Computed values

We ran hybrid DFT (HSE06) on a Pt_Si center in diamond cubic Si (charge +1, spin 1/2, about C3v symmetry, nucleus: Si with 4 Si at 2.36 Å, 9.81 Å from the atom with the most spin, mean of 3 alike) and found that its spin density integrated over the atom's Voronoi cell is 0.008 electrons and its p-projected spin magnetization within the atom's PAW sphere is 0.003 electrons.